First-principles data

Q: What does r²SCAN give for MoPd5Pt2 (No. 55)?
A: The principal component of the electric field gradient at the platinum site is -9.13 ×10²¹ V/m² and the η_Q(Pt) is 0.11.

Task: estimate the r²SCAN result for La2AgAu (P21/m).
Answer: principal component of the electric field gradient at the gold site 10.5 ×10²¹ V/m², η_Q(Au) 0.77, absolute value of the nuclear quadrupole coupling constant of gold 139 MHz and position of the highest-frequency peak in the gold NQR spectrum 76.0 MHz

Task: estimate the r²SCAN result for Pd6Ag2Au (No. 69).
Answer: principal component of the electric field gradient at the gold site -2.94 ×10²¹ V/m², η_Q(Au) 0.41, absolute value of the nuclear quadrupole coupling constant of gold 38.9 MHz and position of the highest-frequency peak in the gold NQR spectrum 20.0 MHz

Q: What does r²SCAN give for Mg8PtIn5 (No. 119)?
A: The principal component of the electric field gradient at the platinum site is 6.15 ×10²¹ V/m² and the η_Q(Pt) is 0.00.

Q: What does r2SCAN+rVV10 give for HgSn4Br8 (No. 12)?
A: The principal component of the electric field gradient at the mercury site is -3.12 ×10²¹ V/m², the η_Q(Hg) is 0.71, the absolute value of the nuclear quadrupole coupling constant of mercury is 29.2 MHz and the position of the highest-frequency peak in the mercury NQR spectrum is 15.8 MHz.

Task: estimate the r²SCAN result for Hf6PtSn2 (No. 189).
Answer: principal component of the electric field gradient at the platinum site 42.0 ×10²¹ V/m² and η_Q(Pt) 0.00

Task: estimate the r²SCAN result for Ca8Pt2Zn (Cm).
Answer: principal component of the electric field gradient at the platinum site -9.32 ×10²¹ V/m² and η_Q(Pt) 0.15

Task: estimate the r2SCAN+rVV10 result for Rb2HgCdCl6 (I4/m).
Answer: principal component of the electric field gradient at the mercury site 12.0 ×10²¹ V/m² and η_Q(Hg) 0.01

Task: estimate the r²SCAN result for Y4Ni3Ir (No. 25).
Answer: principal component of the electric field gradient at the iridium site 16.1 ×10²¹ V/m², η_Q(Ir) 0.13, absolute value of the nuclear quadrupole coupling constant of iridium 318 MHz and position of the highest-frequency peak in the iridium NQR spectrum 159 MHz

Q: What does r²SCAN give for BaPtCu2 (R3m)?
A: The principal component of the electric field gradient at the platinum site is 31.3 ×10²¹ V/m² and the η_Q(Pt) is 0.00.

Q: What does r²SCAN give for Fe2Pt (No. 12)?
A: The principal component of the electric field gradient at the platinum site is -3.80 ×10²¹ V/m² and the η_Q(Pt) is 0.64.

Task: estimate the r²SCAN result for La3Pt2Au3 (No. 63).
Answer: principal component of the electric field gradient at the platinum site 23.8 ×10²¹ V/m² and η_Q(Pt) 0.93

Q: What does r²SCAN give for MnNi5Pt2 (Pbam)?
A: The principal component of the electric field gradient at the platinum site is -1.29 ×10²¹ V/m² and the η_Q(Pt) is 0.76.

Task: estimate the r2SCAN+rVV10 result for CsAuI4 (No. 15).
Answer: principal component of the electric field gradient at the gold site 11.0 ×10²¹ V/m² and η_Q(Au) 0.33

Task: estimate the r2SCAN+rVV10 result for Sr8AuP5 (I-4).
Answer: principal component of the electric field gradient at the gold site -1.71 ×10²¹ V/m², η_Q(Au) 0.00, absolute value of the nuclear quadrupole coupling constant of gold 22.6 MHz and position of the highest-frequency peak in the gold NQR spectrum 11.3 MHz

Q: What does r²SCAN give for MgPtIn5 (No. 123)?
A: The principal component of the electric field gradient at the platinum site is 4.38 ×10²¹ V/m² and the η_Q(Pt) is 0.00.

Task: estimate the r²SCAN result for HfCrIr2 (No. 123).
Answer: principal component of the electric field gradient at the iridium site 15.5 ×10²¹ V/m², η_Q(Ir) 0.51, absolute value of the nuclear quadrupole coupling constant of iridium 306 MHz and position of the highest-frequency peak in the iridium NQR spectrum 159 MHz

Q: What does r²SCAN give for ZrTaMn2Ir2Al2 (No. 115)?
A: The principal component of the electric field gradient at the iridium site is -1.31 ×10²¹ V/m², the η_Q(Ir) is 0.29, the absolute value of the nuclear quadrupole coupling constant of iridium is 25.8 MHz and the position of the highest-frequency peak in the iridium NQR spectrum is 13.1 MHz.

Q: What does r²SCAN give for RhIrPt6 (P4/mmm)?
A: The principal component of the electric field gradient at the iridium site is 1.52 ×10²¹ V/m², the η_Q(Ir) is 0.00, the absolute value of the nuclear quadrupole coupling constant of iridium is 29.9 MHz and the position of the highest-frequency peak in the iridium NQR spectrum is 15.0 MHz.

Q: What does r2SCAN+rVV10 give for Sr2PtGa (R3m)?
A: The principal component of the electric field gradient at the platinum site is 26.0 ×10²¹ V/m² and the η_Q(Pt) is 0.00.

Task: estimate the r²SCAN result for BaPd2Au3 (No. 191).
Answer: principal component of the electric field gradient at the gold site 26.2 ×10²¹ V/m², η_Q(Au) 0.80, absolute value of the nuclear quadrupole coupling constant of gold 346 MHz and position of the highest-frequency peak in the gold NQR spectrum 191 MHz

Task: estimate the r²SCAN result for ScPd4Au (No. 65).
Answer: principal component of the electric field gradient at the gold site -17.3 ×10²¹ V/m² and η_Q(Au) 0.03

Q: What does r2SCAN+rVV10 give for La2AuGaSe5 (No. 36)?
A: The principal component of the electric field gradient at the gold site is 38.4 ×10²¹ V/m², the η_Q(Au) is 0.26, the absolute value of the nuclear quadrupole coupling constant of gold is 508 MHz and the position of the highest-frequency peak in the gold NQR spectrum is 257 MHz.

Q: What does r²SCAN give for La2Rh3AuSb4 (P-4m2)?
A: The principal component of the electric field gradient at the gold site is -7.64 ×10²¹ V/m² and the η_Q(Au) is 0.00.

Q: What does r²SCAN give for Hf2MoIr (No. 123)?
A: The principal component of the electric field gradient at the hafnium site is -2.38 ×10²¹ V/m², the η_Q(Hf) is 0.88 and the position of the highest-frequency peak in the hafnium NQR spectrum is 38.1 MHz.

Q: What does r²SCAN give for Ca4RhAu2 (No. 166)?
A: The principal component of the electric field gradient at the gold site is -5.31 ×10²¹ V/m², the η_Q(Au) is 0.00, the absolute value of the nuclear quadrupole coupling constant of gold is 70.2 MHz and the position of the highest-frequency peak in the gold NQR spectrum is 35.1 MHz.

Task: estimate the r²SCAN result for Ba2GaGe (No. 11).
Answer: principal component of the electric field gradient at the gallium site -3.22 ×10²¹ V/m², η_Q(Ga) 0.47, absolute value of the nuclear quadrupole coupling constant of gallium 13.3 MHz, position of the highest-frequency peak in the gallium NQR spectrum 6.90 MHz, principal component of the electric field gradient at the germanium site -5.92 ×10²¹ V/m² and η_Q(Ge) 0.71

Task: estimate the r2SCAN+rVV10 result for CsMgAuS2 (Cmme).
Answer: principal component of the electric field gradient at the gold site -52.4 ×10²¹ V/m², η_Q(Au) 0.52, absolute value of the nuclear quadrupole coupling constant of gold 693 MHz and position of the highest-frequency peak in the gold NQR spectrum 362 MHz

Task: estimate the r²SCAN result for Mg2Pd5Au (Pbam).
Answer: principal component of the electric field gradient at the gold site -13.7 ×10²¹ V/m² and η_Q(Au) 0.18

Task: estimate the r2SCAN+rVV10 result for FrAuBr4 (No. 14).
Answer: principal component of the electric field gradient at the gold site 4.57 ×10²¹ V/m², η_Q(Au) 0.47, absolute value of the nuclear quadrupole coupling constant of gold 60.5 MHz and position of the highest-frequency peak in the gold NQR spectrum 31.3 MHz

Task: estimate the r²SCAN result for Ca8RhAu2 (No. 12).
Answer: principal component of the electric field gradient at the gold site 7.43 ×10²¹ V/m², η_Q(Au) 0.77, absolute value of the nuclear quadrupole coupling constant of gold 98.2 MHz and position of the highest-frequency peak in the gold NQR spectrum 53.7 MHz

Q: What does r²SCAN give for CaAuIn4 (Cmcm)?
A: The principal component of the electric field gradient at the gold site is 3.52 ×10²¹ V/m² and the η_Q(Au) is 0.22.